Task: estimate the DD-PBE0 on HSE06 geometries result for Pd on Ga's site in wurtzite GaN (P63mc) (charge +1, spin 1, about C3v symmetry, nucleus: Ga with 4 N at 1.93 to 1.94 Å, 3.24 Å from the atom with the most spin, mean of 6 alike).
Answer: e²qQ/h for ⁶⁹Ga 7.73 MHz and Voronoi spin population of the atom 0.006 electrons

Q: What does PBEsol on rescaled r2SCAN geometries give for P_i in tetragonal NTi2 (#136) (kick-out configuration with P on the N site, in equilibrium with 1 bar PH3 and 1 bar H2, provided no compound precipitates) (remark: not checked against measurements; the lowest interstitial has a host atom off its site, which may take a high barrier to reach; in the undisturbed crystal it would dissolve less, bind to vacancies more strongly and perhaps move faster)?
A: The common logarithm of the equilibrium P-to-host atom ratio in solid solution at 100 °C is -6.5 and the common logarithm of the equilibrium P-to-host atom ratio in solid solution at 400 °C is -3.3.

Task: estimate the harmonic transition-state theory on RPBE//rev-vdW-DF2 result for the surface step Al(CH3)3(ads) → Al(CH3)2(ads) + CH3(ads) on Al/Co-terminated CoAl(110) with a preadsorbed CO coverage of 6.6 nm⁻² (in-plane cell area 0.91 nm²) (remark: an adsorbed state may be short-lived; the layer rearranges into a higher form than its reference, and a lower one may exist; no saddle, as the path falls straight to the products; DFT didn't follow the whole path; the reactant is unbound in this method, so this means little).
Answer: log10(kf/s⁻¹) at 200 °C 4.3, log10(kf/s⁻¹) at 300 °C 5.5 and log10(kf/s⁻¹) at 400 °C 6.3

Task: estimate the LAK on r2SCAN geometries result for an In atom (bonded to 6 O; 3.65 Å from the defect) at interstitial H (charge -1; as a hydroxyl; nearest metals Ga at 2.4 Å, In at 2.8 Å, Zn at 2.9 Å, Zn at 3.0 Å and Ga at 3.6 Å) in amorphous indium gallium zinc oxide with an atomic ratio of In:Ga:Zn = 3:2:1 (remark: such values missed their lab check, which had only other elements; a learned potential made the glass; it may ionize in a larger cell; metals trap two of the electrons, and in HSE06 such forms are almost never as stable as charge +1; includes a lasting rearrangement of the glass).
Answer: ¹¹⁵In nuclear quadrupole coupling constant (C_Q) -134 MHz

Q: What does transition-state theory on r2SCAN+rVV10 give for the reaction PCl3(g) → PCl2* + Cl* (dissociative adsorption; PCl2 goes to the Si adatom and Cl to the Si rest atom) at an adatom and the nearest rest atom (bare Si and bare Si) on clean Si(111)-2×2 with adatoms (1.54 nm² cell) (remark: this method missed its lab check on barriers)?
A: The log10 k (s⁻¹) for barrier crossing from the adsorbed state, 800 °C is 10.6 and the log10 k (s⁻¹) for barrier crossing from the adsorbed state, 1000 °C is 10.8.

Q: What does HSE06 on r2SCAN geometries give for a Zn atom (bonded to 4 O at 1.91 to 2.06 Å) (the 2nd highest in coupling of 3 such) in amorphous ternary oxide containing gallium and zinc in a mole ratio of 1 to 2 (defect-free, melt-quenched sample 4) (remark: such values missed their lab check; a learned potential made the glass)?
A: The ⁶⁷Zn quadrupolar coupling constant C_Q is -14.3 MHz.

Task: estimate the PW6B95-D3(BJ)//ωB97X-D3(BJ) result for the Ta(CH3)Cl4···Ga(CH3)2Cl product complex formed by gas-phase ligand exchange between TaCl5 and Ga(CH3)3 (total electron spin 0) (remark: not checked against measurements).
Answer: ΔH_298 with respect to the isolated reactants -84.8 kJ mol⁻¹

Q: What does r2SCAN+rVV10 give for the reaction SiH2Cl2(g) → SiH2Cl* + Cl* (dissociative adsorption; SiH2Cl goes to the N atom and Cl to the Al atom) at two bonded surface atoms (bare Al and bare N) on clean (11-20) surface of AlN (in-plane supercell area of 1.07 nm²)?
A: The change in the supercell's outward dipole moment upon forming the adsorbed products from the surface before the step is -0.09 e Å.

Q: What does dielectric-dependent range-separated hybrid r2SCAN give for free-standing 2H-phase WS2 monolayer with one S atom replaced by CF (remark: depends on the cell's size; a charge is only barely stable; such values missed their lab check)?
A: The ε(1+/0) − Ev is 0.10 eV, the Ec − ε(1+/0) is 2.83 eV and the charge-state transition energy E(+1/0) on the absolute vacuum scale is -6.33 eV.

Q: What does hybrid DFT (HSE06) give for B_N in hexagonal BN (at the measured lattice, charge -1, spin 1/2, about C3v symmetry, nucleus: N with 3 B at 1.44 to 1.45 Å, 3.27 Å from the atom with the most spin, mean of 3 alike)?
A: The nitrogen-14 hyperfine interaction tensor eigenvalue closest to zero is 3.03 MHz, the ¹⁴N A-tensor eigenvalue of intermediate magnitude is 3.09 MHz, the A(¹⁴N) principal value (largest in magnitude) is 5.76 MHz and the core-polarization contribution to the ¹⁴N isotropic hyperfine coupling constant is -0.74 MHz.

Task: estimate the DFT (r2SCAN) result for an added La atom in a-La2Si2O7 (q = +1, ensemble mean over amorphous models, lowest-energy site in each) (remark: this method missed its lab check; a learned potential made the glass).
Answer: nearest-neighbour distance from La 2.29 angstrom

Q: What does rev-vdW-DF2 give for the reaction ZrI* + H* → Zr* + HI* on Al-terminated D023-ZrAl3(110) (remark: this method puts whole depositions too far uphill)?
A: The ΔEr (each adsorbed species calculated separately) is 2.49 eV.

Task: estimate the DFT (r2SCAN) result for S bound to the Si vacancy in hexagonal Si2Ta (#180) (S coordinated by 5 Ta and 7 Si, vacancy formation energy included, S referenced to S2 gas and removed Si to elemental Si) (remark: not checked against measurements).
Answer: E_sol (no ZPE) 0.38 eV and dissolution energy including zero-point vibrational energy 0.41 eV

Q: What does PBEsol on r2SCAN geometries give for Zr migration by the vacancy mechanism in OsAl (Pm-3m) (on Al's site, paired with a vacancy of Al) (remark: not checked against measurements; an upper bound; activation energies built on it missed their lab check)?
A: The Em (3D) is 4.04 eV and the highest saddle-point energy for solute jumps, relative to the most stable solute–vacancy pair is 4.02 eV.

Task: estimate the LAK on r2SCAN geometries result for an O atom (bonded to 1 In and 2 Ga; 2.99 Å from the defect) at an O vacancy (charge +2; the missing O was bonded to 2 Ga; nearest metals Ga at 2.7 Å, Ga at 2.7 Å, Ga at 2.9 Å, Ga at 2.9 Å and Ga at 3.4 Å) in amorphous ternary oxide containing indium and gallium in a mole ratio of 1 to 5 (remark: such values missed their lab check; a learned potential made the glass; includes a lasting rearrangement of the glass).
Answer: C_Q(¹⁷O) 3.65 MHz

Task: estimate the RPBE//rev-vdW-DF2 result for the reaction Rh(hfac)(CO)2(g) + 3 NH3(g) → Rh(s) + 3 HCN(g) + 4 CO(g) + 1/2 H2(g) + 6 HF(g) (hfac: hexafluoroacetylacetonate) (remark: this method missed its lab check, putting depositions too far uphill).
Answer: electronic energy change of the reaction, ΔE 4.94 eV, ΔrG at 200 °C, pi = 1 bar for every gas -2.84 eV, ΔrG at 300 °C, pi = 1 bar for every gas -4.28 eV and ΔrG at 400 °C, pi = 1 bar for every gas -5.72 eV